Simulation summary

HSE06 with r2SCAN's spin-orbit shift run on 2D heterostructure HgI₂/Cu₂WS₄ finished: calculated band gap of Cu₂WS₄ = 2.48 eV, calculated band gap of HgI₂ = 2.56 eV
HSE06 with r2SCAN's spin-orbit shift run on 2D heterostructure ZrS₂/PtTeS finished: calculated band gap of PtTeS = 1.23 eV, calculated band gap of ZrS₂ = 1.98 eV
HSE06 with r2SCAN's spin-orbit shift run on YOBr on antimonene finished: calculated band gap of antimonene = 1.47 eV, calculated band gap of YOBr = 5.89 eV
HSE06 with r2SCAN's spin-orbit shift run on 2D heterostructure WS₂/Mo₀.₅W₀.₅S₂ finished: calculated band gap of Mo₀.₅W₀.₅S₂ = 2.05 eV, calculated band gap of WS₂ = 2.04 eV
HSE06 with r2SCAN's spin-orbit shift run on 2D heterostructure MoSe₂/ZrSSe finished: calculated band gap of ZrSSe = 1.38 eV, calculated band gap of MoSe₂ = 1.79 eV
HSE06 with r2SCAN's spin-orbit shift run on 2D heterostructure Mo₀.₅W₀.₅Te₂/SnSe₂ (remark: unreliable, as it has next to no gap) finished: calculated band gap of SnSe₂ = 1.45 eV, calculated band gap of Mo₀.₅W₀.₅Te₂ = 1.29 eV
HSE06 with r2SCAN's spin-orbit shift run on 2D heterostructure Mo₀.₇₅W₀.₂₅S₂/MoSTe finished: calculated band gap of MoSTe = 1.49 eV, calculated band gap of Mo₀.₇₅W₀.₂₅S₂ = 2.06 eV
HSE06 with r2SCAN's spin-orbit shift run on 2D heterostructure Mo₀.₅W₀.₅Te₂/In2Se3-oct (remark: unreliable, as it has next to no gap) finished: calculated band gap of In₂Se₃-oct = 1.50 eV, calculated band gap of Mo₀.₅W₀.₅Te₂ = 1.29 eV
HSE06 with r2SCAN's spin-orbit shift run on ZrSe3 on BiTeI finished: calculated band gap of BiTeI = 1.17 eV, calculated band gap of ZrSe₃ = 1.22 eV
HSE06 with r2SCAN's spin-orbit shift run on 2D heterostructure Bi₂Te₂Se/phosphorene finished: calculated band gap of phosphorene = 1.55 eV
HSE06 with r2SCAN's spin-orbit shift run on 2D heterostructure PbO/SnSb₂Te₄ finished: calculated band gap of SnSb₂Te₄ = 0.585 eV, calculated band gap of PbO = 3.56 eV
HSE06 with r2SCAN's spin-orbit shift run on 2D heterostructure YOI/GaGeTe finished: calculated band gap of GaGeTe = 1.58 eV, calculated band gap of YOI = 4.44 eV
HSE06 with r2SCAN's spin-orbit shift run on 2D heterostructure PtSSe/MoSTe finished: calculated band gap of MoSTe = 1.49 eV, calculated band gap of PtSSe = 2.11 eV
HSE06 with r2SCAN's spin-orbit shift run on 2D heterostructure CaFI/GaSe finished: calculated band gap of GaSe = 2.98 eV, calculated band gap of CaFI = 5.25 eV
HSE06 with r2SCAN's spin-orbit shift run on 2D heterostructure MoSeTe/MoSe₂ finished: calculated band gap of MoSe₂ = 1.79 eV, calculated band gap of MoSeTe = 1.59 eV
HSE06 with r2SCAN's spin-orbit shift run on 2D heterostructure SnSb₂Te₄/InSe finished: calculated band gap of InSe = 2.39 eV, calculated band gap of SnSb₂Te₄ = 0.585 eV
HSE06 with r2SCAN's spin-orbit shift run on HfNCl on GaSe finished: calculated band gap of GaSe = 2.98 eV, calculated band gap of HfNCl = 3.37 eV
HSE06 with r2SCAN's spin-orbit shift run on 2D heterostructure In2Se3-oct/BiI₃ finished: calculated band gap of BiI₃ = 2.16 eV, calculated band gap of In₂Se₃-oct = 1.50 eV
HSE06 with r2SCAN's spin-orbit shift run on In2Se3-oct on antimonene (remark: unreliable, as it has next to no gap) finished: calculated band gap of antimonene = 1.47 eV, calculated band gap of In₂Se₃-oct = 1.50 eV
HSE06 with r2SCAN's spin-orbit shift run on 2D heterostructure MgCl₂/MoTe₂ finished: calculated band gap of MoTe₂ = 1.37 eV, calculated band gap of MgCl₂ = 7.44 eV
HSE06 with r2SCAN's spin-orbit shift run on 2D heterostructure Mg(OH)₂/WS₂ finished: calculated band gap of WS₂ = 2.04 eV, calculated band gap of Mg(OH)₂ = 4.69 eV
HSE06 with r2SCAN's spin-orbit shift run on 2D heterostructure InOBr/GaGeTe finished: calculated band gap of GaGeTe = 1.58 eV, calculated band gap of InOBr = 3.65 eV
HSE06 with r2SCAN's spin-orbit shift run on 2D heterostructure MgBr₂/MgPSe₃ finished: calculated band gap of MgPSe₃ = 3.04 eV, calculated band gap of MgBr₂ = 5.90 eV
HSE06 with r2SCAN's spin-orbit shift run on 2D heterostructure YOBr/PtSe₂ finished: calculated band gap of PtSe₂ = 1.74 eV, calculated band gap of YOBr = 5.89 eV